Calculated properties

Q: What does ωB97M-V//ωB97X-D3(BJ) give for the electron-impact fragmentation of AlH2(PH3) gas into the anion AlH2⁻ and the cation PH3⁺ (remark: not checked against measurements)?
A: The 0 K thermochemical limit for the reaction is 9.23 eV.

Task: estimate the PBE0-D3(BJ)//ωB97X-D3(BJ) result for the gas-phase electron-impact dissociative ionization e + SbH2Br → SbH2⁺ + Br + 2e (remark: not checked against measurements).
Answer: 0 K thermochemical limit for the reaction 11.45 eV

Q: What does PBE0-D3(BJ)//ωB97X-D3(BJ) give for the gas-phase dissociative electron attachment e⁻ + SiCl(OEt) → SiCl⁻ + OEt (remark: not checked against measurements; a structure keeps a stray imaginary mode)?
A: The 0 K thermochemical limit for the reaction is 3.24 eV.

Q: What does r2SCAN-D4//ωB97X-D3(BJ) give for the GeH2(CF3) + H⁺ + 2e⁻ channel in the electron ionization of gas-phase GeH3(CF3) (remark: not checked against measurements)?
A: The 0 K thermochemical limit for the reaction is 17.11 eV.

Task: estimate the B2GP-PLYP-D3(BJ)//ωB97X-D3(BJ) result for gas-phase dissociative electron capture by [GeCl2(py)] producing Cl⁻ and neutral [GeCl(py)] (py: pyridine) (remark: not checked against measurements).
Answer: 0 K thermochemical limit for the reaction 0.54 eV

Task: estimate the ωB97M-V//ωB97X-D3(BJ) result for the gas-phase dissociative electron attachment e⁻ + AlMe2(nBu) → AlMe2⁻ + nBu (remark: not checked against measurements).
Answer: 0 K thermochemical limit for the reaction 2.54 eV

Task: estimate the ωB97M-V//ωB97X-D3(BJ) result for the gas-phase dissociative ionization e⁻ + MoPhF5 → MoPhF4 + F⁺ + 2 e⁻ (remark: not checked against measurements).
Answer: 0 K thermochemical limit for the reaction 20.32 eV

Task: estimate the PBE0-D3(BJ)//ωB97X-D3(BJ) result for the gas-phase dissociative electron attachment e⁻ + AlClBr2 → AlClBr⁻ + Br (remark: not checked against measurements).
Answer: 0 K thermochemical limit for the reaction 1.81 eV